AM05 run on aluminum (space group I4/mmm), Be_{Al}, 1 in 36 finished: DOS near EF (about ±0.4 eV) = 0.364 states/eV per atom
HSE06 run on intermetallic Ta2MoPd (space group P4/mmm), Sc_{Ta}, 1 in 16 finished: DOS near EF (about ±0.4 eV) = 0.617 states/eV per atom
LDA run on PtSbAs (space group P2_1/c) finished: DOS near EF (about ±0.4 eV) = 0.227 states/eV per atom
PBEsol+U run on europium gold germanide (EuAu2Ge2) (space group I4/mmm) finished: DOS near EF (about ±0.4 eV) = 0.330 states/eV per atom, electron spin polarization in an energy window around EF = 3.27 %, maximum local spin moment = 6.718 Bohr magnetons
HSE06 run on Ni3Ag7Cu2Sn4 (space group Pm), Au substituting for Cu (next to 4 Ag, 4 Ni and 4 Sn), 1 in 4 finished: DOS near EF (about ±0.4 eV) = 0.313 states/eV per atom
HSE06 run on intermetallic Ca4Mg2Co3Rh (space group C2) finished: DOS near EF (about ±0.4 eV) = 0.450 states/eV per atom, electron spin polarization in an energy window around EF = -15.77 %, maximum local spin moment = 2.031 Bohr magnetons
HSE06 run on Heusler MnCo2Si (space group Fm-3m), W_{Mn}, 1 in 8 finished: DOS near EF (about ±0.4 eV) = 0.174 states/eV per atom, electron spin polarization in an energy window around EF = 80.45 %, cell spin magnetic moment = 39 Bohr magnetons, maximum local spin moment = 3.563 Bohr magnetons
HSE06 run on intermetallic V3Mo3Sn2 (space group R32), neutral v_{V}, 32-atom cell finished: DOS near EF (about ±0.4 eV) = 0.476 states/eV per atom